We ran r2SCAN, for the best-conducting or the mean polarisation on Mg₄BaP (Cmmm) and found that its lowest plasmon energy (best-conducting or mean polarization) is 11.13 eV.
We ran DFT-r2SCAN on In₂Mg₃Li (P4/mmm) and found that its minimum eigenvalue of the electron-phonon resistivity tensor ρe-ph at 300 K is 6.74 micro-ohm cm, its ratio of the largest to the smallest principal resistivity is 1.79, its phonon-limited resistivity at 77 K from the Ziman formula (r2SCAN) is 1.40 micro-ohm cm, its temperature coefficient of the phonon-limited resistivity at 300 K in r2SCAN is 0.36 % per K, its Drude momentum relaxation time at T = 300 K calculated with r²SCAN is 11.7 fs and its intraband plasma energy at the r2SCAN level is 7.29 eV.
When ReBe2B (P-3m1) is calculated with DFT-PBEsol, the net magnetic moment μ is 0.0 μ_B/atom.
We ran rev-vdW-DF2 on GaYCCl₂ (R3m) and found that its density is 4.07 g/cm³.
We ran DFT-HSE06 on AlKSi (P6₃/mmc) and found that its calculated smallest valence-to-conduction band separation at the same k-point is 1.22 eV.
When TiScN₂ (Fd3̄m) is calculated with DFT-r2SCAN, the net magnetic moment μ is 0.0 μ_B/atom.
When SrLu2Pd3 (P4/mmm) is calculated with r2SCAN, from the optical spectrum, the ωp,intra is 5.45 eV.
When Al₅Cu₈Re₂ (I4/mmm) is calculated with r2SCAN+rVV10, the volume is 13 A^3/atom.
We ran DFT-r2SCAN on Mg2PCl (R-3m) and found that its density is 2.36 g/cm³.
When MgYLiBr₆ (P312) is calculated with DFT-HSE06, the calculated band gap is 5.2 eV.
When Ba₄GeTe₂ (Cmcm) is calculated with DFT-r2SCAN, the net magnetic moment μ is 0.0 μ_B/atom.
We ran DFT-r2SCAN on Ca3AlSb3 (Pnma) and found that its net magnetic moment μ is 0.0 μ_B/atom.
We ran DFT-r2SCAN on SnAl₆Ga₄ (I4/mmm) and found that its frequency of the lowest Γ-point optical mode is -47 1/cm and its highest Γ-point phonon frequency without LO–TO splitting is 330 1/cm.
We ran DFT-PBE on Bi₂Pb₂O₄S (C2/m) and found that its volume is 21 A^3/atom.
We ran r2SCAN+rVV10 on BaSrSb (I4/mmm) and found that its formation energy per atom is -1.1 eV atom⁻¹.
When SnLu₄CN₂ (P3m1) is calculated with DFT-PBEsol, the minimum eigenvalue of the electron-phonon resistivity tensor ρe-ph at 300 K is 25.99 micro-ohm cm, the ratio of the largest to the smallest principal resistivity is 72.79 and the resistivity of a square wire of width 8 nm at 300 K is 37.0 micro-ohm cm.
When GeSi3O8 (C2) is calculated with DFT-r2SCAN, the static dielectric constant is 4.
When Na₃AsS₄ (Pmn2₁) (start: r²SCAN) is calculated with G0W0@r2SCAN, the minimum direct band gap Eg (G0W0 on r2SCAN) is 4.62 eV and the energy difference between the lowest direct and fundamental quasiparticle gaps (G₀W₀, r²SCAN starting point) is 0.03 eV.
We ran r2SCAN, from the optical spectrum on LiMoO3 (R3c) and found that its ωp,intra is 4.59 eV.
We ran GW (G0W0@r2SCAN) on HfHg₃Se₂F₆ (P3̄m1) and found that its calculated band gap is 4.2 eV.
When Pb₂Cs₃F₇ (Cmc2₁) is calculated with DFT-r2SCAN, the formation energy per atom is -2.7 eV atom⁻¹.
When SrZn2Ge2 (I4/mmm) is calculated with r2SCAN, for the best-conducting or the mean polarisation, the lowest plasmon energy (best-conducting or mean polarization) is 13.90 eV.
We ran r2SCAN+rVV10 on MgAl2S4 (R-3m) and found that its DOS effective mass of electrons mde is 1.50 m0, its m*e along the lightest axis is 0.36 m0, its electron effective mass in the heaviest direction is 1.71 m0, its energy of the next band above the CBM at the same k-point, relative to the CBM is 0.12 eV, its DOS effective mass md* for holes is 5.30 m0 and its smallest principal effective mass of holes is 1.57 m0.
We ran DFT-PBEsol on Os₂WV₂Si (P4/mmm) and found that its calculated band gap is 0.0 eV.